DFT results

MgScZn3 (space group P21/m), neutral Zn vacancy (3-fold site), 40-atom cell by LDA -> density of states within about 0.4 eV of the Fermi level 0.561 states/eV per atom
Al₂ScLa (space group Fm3̄m), Mn_Sc, 1 of 8 replaced by r²SCAN -> density of states within about 0.4 eV of the Fermi level 0.463 states/eV per atom, spin polarisation near the Fermi level 2.92 %, net spin moment of the cell 4.609 μB, largest spin moment on one atom 4.427 μB
WTa₂TiN₄ (space group P3m1) by LDA -> density of states within about 0.4 eV of the Fermi level 0.257 states/eV per atom
Al₃Ga₂PtSc₃ (space group P6̄2m), neutral Alᵢ, 27-site supercell by HSE06 -> density of states within about 0.4 eV of the Fermi level 0.279 states/eV per atom
TiMoTe4 (space group P-3m1) by HSE06 -> density of states within about 0.4 eV of the Fermi level 0.128 states/eV per atom
Ag₃IrSc₄ (space group R3̄m), neutral V_Sc (next to 5 Ag, 3 Ir and 6 Sc), 32-site supercell by PBEsol -> density of states within about 0.4 eV of the Fermi level 0.737 states/eV per atom
Ta8PdIr23 (space group P4/mmm) by mBEEF -> density of states within about 0.4 eV of the Fermi level 0.375 states/eV per atom
In₄SnMgSe₈ (space group R3m), neutral V_In (4-fold site), 28-site supercell by optB88-vdW -> density of states within about 0.4 eV of the Fermi level 0.109 states/eV per atom